Relaxed structures from a DFT study of these cases:
- a 2-atom Mg cluster on monolayer 1T-HfS2
- a single Mg adatom on monolayer 1T-HfS2
- a 3-atom Mg cluster on monolayer 1T-HfS2
- a 4-atom Mg cluster on monolayer 1T-HfS2
- a 5-atom Mg cluster on monolayer 1T-HfS2
- a 6-atom Mg cluster on monolayer 1T-HfS2

They can include metastable forms and reference structures, such as a clean host or a free molecule. Learned potentials proposed many of the starting structures, and made any amorphous part.

A slab (Hf16Mg6S32, net moment 1.5 μB), relaxed in r2SCAN+rVV10:
54
Lattice="14.534 0 0 7.267 12.5868 0 0 0 21.4" pbc="T T F"
S 3.581 2.127 1.803
S 7.323 2.13 1.797
S 12.716 11.477 1.803
S 14.492 2.049 1.985
S 10.945 2.051 1.982
S 12.718 5.245 2.017
S 9.066 5.307 1.982
S 16.371 5.304 1.986
S 5.45 5.36 1.998
S 10.837 8.379 1.985
S 14.595 8.379 1.986
S 8.987 11.482 1.998
S 16.451 11.48 1.998
S 7.175 8.443 2.172
S 18.258 8.443 2.173
S 19.984 11.432 2.173
Hf 7.268 0.002 3.145
Hf 5.452 3.146 3.146
Hf 3.633 0 3.152
Hf 9.134 3.176 3.286
Hf 16.302 3.173 3.29
Hf 12.715 9.384 3.289
Hf 12.717 3.154 3.461
Hf 7.282 6.323 3.493
Hf 10.907 6.29 3.461
Hf 14.527 6.289 3.462
Hf 18.155 6.323 3.495
Hf 9.061 9.412 3.493
Hf 16.37 9.414 3.495
Hf 18.201 12.585 3.493
Hf 21.767 12.581 3.493
Hf 5.449 9.439 3.78
S 5.455 1.051 4.685
S 1.928 1.093 4.847
S 8.971 1.095 4.841
S 3.652 4.074 4.843
S 7.25 4.075 4.841
S 10.994 10.563 4.847
S 14.438 10.565 4.842
S 10.856 4.17 4.875
S 14.578 4.17 4.876
S 12.717 7.393 4.876
S 12.717 1.069 4.959
S 9.101 7.332 4.959
S 16.332 7.332 4.959
S 5.451 7.179 5.153
S 7.405 10.569 5.154
S 18.027 10.571 5.152
Mg 5.451 4.837 6.389
Mg 9.43 11.738 6.394
Mg 15.998 11.742 6.389
Mg 3.891 1.947 6.662
Mg 7.02 1.955 6.654
Mg 12.716 11.834 6.658

A slab (Hf16Mg6S32), relaxed in r2SCAN+rVV10:
54
Lattice="14.534 0 0 7.267 12.5868 0 0 0 21.4" pbc="T T F"
S 7.255 2.044 1.942
S 5.446 5.219 1.903
S 9.119 5.259 1.893
S 3.603 2.077 2.004
S 10.949 2.055 1.978
S 14.506 2.061 2.017
S 12.731 5.206 1.999
S 16.316 5.229 1.978
S 7.291 8.432 1.953
S 10.904 8.416 2.004
S 14.52 8.39 2.025
S 18.16 8.433 1.978
S 9.077 11.572 2.038
S 19.985 11.563 2.034
S 12.709 11.544 2.053
S 16.356 11.572 2.058
Hf 9.094 3.14 3.243
Hf 5.452 3.102 3.346
Hf 7.283 6.292 3.262
Hf 18.163 6.293 3.277
Hf 16.292 3.113 3.425
Hf 10.941 6.31 3.366
Hf 14.494 6.265 3.441
Hf 5.49 9.461 3.386
Hf 9.096 9.505 3.436
Hf 16.312 9.468 3.407
Hf 3.629 0.009 3.509
Hf 10.932 0.028 3.479
Hf 12.739 3.113 3.481
Hf 12.709 9.445 3.491
Hf 7.265 12.583 3.53
Hf 14.495 12.576 3.491
S 3.636 4.212 4.839
S 7.287 4.223 4.82
S 9.084 7.316 4.847
S 1.816 1.077 4.949
S 5.462 1.112 4.93
S 9.088 1.127 4.937
S 10.839 4.194 4.891
S 14.537 4.196 4.923
S 5.48 7.292 4.857
S 12.701 7.314 4.907
S 16.394 7.316 4.906
S 7.257 10.446 4.932
S 10.891 10.485 4.942
S 14.553 10.483 4.939
S 12.703 1.056 4.974
S 18.183 10.457 4.961
Mg 18.07 8.43 6.4
Mg 9.226 3.095 6.513
Mg 3.941 5.352 6.998
Mg 8.673 6.189 6.995
Mg 6.629 4.181 7.482
Mg 6.009 7.285 7.572

A slab (Hf16Mg6S32, net moment 1.3 μB), relaxed in r2SCAN+rVV10:
54
Lattice="14.534 0 0 7.267 12.5868 0 0 0 21.4" pbc="T T F"
S 3.633 2.098 1.612
S 7.424 2.118 1.862
S 14.376 2.118 1.863
S 5.547 5.371 1.864
S 16.253 5.372 1.865
S 9.022 11.39 1.863
S 12.778 11.39 1.864
S 18.168 8.508 2.034
S 16.452 11.479 2.032
S 19.883 11.478 2.033
S 10.901 2.084 2.173
S 9.11 5.26 2.173
S 12.691 5.26 2.174
S 7.255 8.399 2.175
S 10.9 8.361 2.175
S 14.547 8.399 2.173
Hf 5.477 3.163 3.028
Hf 16.325 3.163 3.027
Hf 10.901 12.557 3.025
Hf 18.168 6.321 3.187
Hf 14.559 12.573 3.185
Hf 21.776 12.573 3.184
Hf 9.089 3.163 3.57
Hf 12.712 3.163 3.571
Hf 7.283 6.29 3.571
Hf 14.519 6.292 3.571
Hf 9.093 9.426 3.573
Hf 12.709 9.426 3.571
Hf 16.375 9.453 3.583
Hf 19.962 9.451 3.584
Hf 18.168 12.561 3.581
Hf 10.9 6.293 3.67
S 1.899 1.097 4.566
S 5.367 1.096 4.566
S 3.633 4.098 4.568
S 7.074 4.084 4.914
S 14.727 4.086 4.915
S 10.902 10.712 4.914
S 8.948 1 4.975
S 12.853 0.999 4.975
S 5.34 7.248 4.977
S 16.461 7.249 4.977
S 7.292 10.632 4.976
S 14.51 10.633 4.976
S 10.9 4.145 5.067
S 9.04 7.366 5.068
S 12.76 7.366 5.068
S 18.167 10.49 5.067
Mg 0.28 0.165 6.445
Mg 6.99 0.165 6.448
Mg 3.633 5.968 6.45
Mg 3.629 0.299 6.55
Mg 2.076 2.998 6.557
Mg 5.192 2.992 6.557

A slab (Hf16Mg6S32), relaxed in PBEsol:
54
Lattice="14.3895 0 0 7.1948 12.4617 0 0 0 21.1873" pbc="T T F"
S 5.387 5.169 1.849
S 7.191 2.023 1.894
S 10.847 2.052 1.938
S 9.041 5.204 1.852
S 16.148 5.181 1.945
S 17.976 8.346 1.946
S 7.214 8.354 1.897
S 14.351 2.047 1.982
S 3.562 2.054 1.951
S 12.608 5.157 1.979
S 10.804 8.33 1.959
S 14.379 8.301 1.995
S 12.575 11.42 2.001
S 16.192 11.44 2.005
S 19.793 11.445 1.98
S 8.987 11.466 1.987
Hf 9.004 3.109 3.226
Hf 7.215 6.234 3.205
Hf 5.396 3.073 3.294
Hf 3.596 6.225 3.26
Hf 10.823 0.028 3.414
Hf 16.135 3.085 3.388
Hf 14.357 6.211 3.426
Hf 10.83 6.252 3.35
Hf 5.431 9.366 3.352
Hf 9.008 9.41 3.389
Hf 16.155 9.366 3.394
Hf 14.349 12.445 3.439
Hf 0.002 -0.001 3.495
Hf 3.595 0.007 3.472
Hf 12.612 3.091 3.473
Hf 12.584 9.351 3.461
S 3.61 4.146 4.805
S 7.211 4.193 4.789
S 5.435 7.207 4.835
S 8.977 7.266 4.805
S 12.569 1.038 4.944
S 1.796 1.065 4.921
S 5.412 1.104 4.896
S 8.992 1.086 4.889
S 14.397 4.15 4.912
S 10.707 4.156 4.893
S 12.57 7.245 4.895
S 16.241 7.229 4.91
S 7.183 10.342 4.901
S 10.775 10.383 4.912
S 14.406 10.383 4.915
S 18.008 10.386 4.923
Mg 17.926 8.42 6.382
Mg 9.087 2.964 6.51
Mg 8.586 5.91 6.819
Mg 3.826 5.48 6.864
Mg 6.392 4.043 7.375
Mg 6.059 7.227 7.505

A slab (Hf16Mg6S32), relaxed in rev-vdW-DF2:
54
Lattice="14.5171 0 0 7.2586 12.5722 0 0 0 21.3752" pbc="T T F"
S 7.247 2.04 1.928
S 5.437 5.21 1.877
S 9.117 5.247 1.87
S 7.285 8.429 1.929
S 3.596 2.07 1.987
S 10.94 2.054 1.964
S 14.491 2.057 2.005
S 12.724 5.199 1.982
S 16.296 5.221 1.962
S 10.894 8.41 1.986
S 14.503 8.38 2.009
S 18.14 8.425 1.96
S 12.692 11.532 2.038
S 9.068 11.564 2.025
S 16.337 11.557 2.041
S 19.966 11.554 2.018
Hf 9.084 3.135 3.247
Hf 7.278 6.285 3.237
Hf 5.443 3.097 3.339
Hf 18.14 6.287 3.272
Hf 16.274 3.109 3.423
Hf 10.932 6.304 3.359
Hf 14.479 6.261 3.44
Hf 5.482 9.451 3.38
Hf 9.087 9.497 3.433
Hf 16.293 9.455 3.405
Hf 3.626 0.008 3.513
Hf 10.919 0.027 3.474
Hf 12.728 3.111 3.486
Hf 12.695 9.435 3.49
Hf 7.26 12.569 3.536
Hf 14.477 12.558 3.491
S 3.632 4.205 4.842
S 7.272 4.228 4.821
S 9.068 7.308 4.84
S 5.454 1.112 4.944
S 9.075 1.118 4.941
S 10.825 4.194 4.897
S 14.519 4.191 4.938
S 5.481 7.277 4.858
S 12.681 7.304 4.919
S 16.371 7.303 4.913
S 7.244 10.432 4.944
S 1.811 1.077 4.966
S 12.685 1.053 4.988
S 18.163 10.45 4.963
S 10.876 10.47 4.957
S 14.534 10.469 4.953
Mg 18.047 8.428 6.434
Mg 9.221 3.076 6.552
Mg 3.923 5.358 7.022
Mg 8.667 6.156 6.998
Mg 6.592 4.139 7.492
Mg 6.027 7.294 7.585

A slab (Hf16Mg6S32), relaxed in PBEsol:
54
Lattice="14.3895 0 0 7.1948 12.4617 0 0 0 21.1873" pbc="T T F"
S 14.439 2.113 1.824
S 19.788 11.4 1.782
S 10.723 2.12 1.867
S 12.577 5.288 1.918
S 7.229 8.271 1.916
S 17.933 8.286 1.934
S 9.071 11.403 1.905
S 16.099 11.404 1.942
S 3.64 2.073 1.965
S 5.389 5.158 1.978
S 9.03 5.168 2.013
S 16.168 5.217 1.957
S 10.827 8.33 2.033
S 14.328 8.344 2.007
S 7.21 2.045 2.059
S 12.607 11.398 2.058
Hf 0.018 0.011 3.174
Hf 12.597 3.144 3.167
Hf 19.768 9.329 3.241
Hf 17.977 12.446 3.167
Hf 3.621 0.026 3.42
Hf 1.834 3.132 3.358
Hf 7.189 6.188 3.368
Hf 17.958 6.206 3.407
Hf 10.82 6.254 3.443
Hf 14.385 6.275 3.439
Hf 16.156 9.337 3.425
Hf 8.983 9.352 3.356
Hf 5.403 3.104 3.484
Hf 8.983 3.102 3.476
Hf 14.374 12.439 3.52
Hf 12.605 9.347 3.55
S 12.633 1.042 4.716
S 1.717 1.04 4.833
S 14.351 4.113 4.82
S 5.392 7.307 4.848
S 7.121 10.431 4.82
S 18.043 10.418 4.793
S 9.136 0.974 4.938
S 10.877 4.112 4.891
S 3.562 4.151 4.89
S 7.211 4.174 4.926
S 8.973 7.287 4.926
S 16.193 7.268 4.893
S 5.373 1.03 4.955
S 12.591 7.239 4.961
S 10.695 10.415 5.002
S 14.425 10.367 4.978
Mg 8.844 11.51 6.405
Mg 18.251 12.369 6.438
Mg 12.651 3.263 6.473
Mg 7.167 8.071 6.456
Mg 13.855 0.904 7.514
Mg 6.056 10.473 7.48

A slab (Hf16Mg6S32), relaxed in rev-vdW-DF2:
54
Lattice="14.5171 0 0 7.2586 12.5722 0 0 0 21.3752" pbc="T T F"
S 14.563 2.14 1.845
S 19.961 11.5 1.793
S 10.816 2.144 1.893
S 7.294 8.34 1.926
S 9.151 11.504 1.914
S 3.673 2.099 1.987
S 5.434 5.202 2.007
S 12.682 5.336 1.962
S 16.308 5.27 1.99
S 14.451 8.414 2.045
S 18.091 8.356 1.96
S 16.238 11.502 1.965
S 7.278 2.067 2.095
S 9.118 5.212 2.052
S 10.928 8.392 2.071
S 12.724 11.494 2.084
Hf 0.018 0.012 3.184
Hf 12.706 3.171 3.2
Hf 18.133 12.558 3.178
Hf 5.431 9.408 3.256
Hf 3.658 0.025 3.429
Hf 1.852 3.167 3.384
Hf 7.257 6.24 3.387
Hf 18.116 6.262 3.444
Hf 9.065 9.432 3.374
Hf 5.454 3.132 3.52
Hf 9.066 3.128 3.525
Hf 10.913 6.308 3.503
Hf 14.509 6.332 3.484
Hf 16.294 9.416 3.457
Hf 12.713 9.431 3.597
Hf 14.503 12.551 3.555
S 12.74 1.038 4.736
S 1.736 1.043 4.846
S 7.201 10.522 4.832
S 18.206 10.508 4.809
S 10.984 4.141 4.947
S 14.478 4.147 4.858
S 3.594 4.187 4.928
S 16.34 7.335 4.938
S 5.454 7.378 4.872
S 5.417 1.038 4.987
S 9.225 0.974 4.972
S 7.274 4.213 4.967
S 12.702 7.308 5.018
S 9.025 7.366 4.965
S 10.773 10.522 5.032
S 14.554 10.463 5.02
Mg 8.902 11.656 6.475
Mg 18.442 12.422 6.502
Mg 12.8 3.335 6.59
Mg 7.197 8.073 6.613
Mg 13.951 0.925 7.628
Mg 6.143 10.551 7.578
